Calculated properties

| Compound | Symmetry | Functional | Remark | Formation energy per atom [eV atom⁻¹] |
|---|---|---|---|---|
| orthorhombic PbHg₄S₅ | No. 44 | LAK | doubtful: it includes the strain energy of another functional's geometry | -0.16 |
| hexagonal MoReS₄ | No. 187 | MACE-MPA-0 (machine-learned potential) | doubtful: it includes the strain energy of another functional's geometry | -0.59 |
| monoclinic W₃TaSi₈ | No. 10 | DFT (PBEsol) | - | -0.45 |
| Pb2CuTeO6 | I4/m | DFT (LDA) | doubtful: it includes the strain energy of another functional's geometry | -1.30 |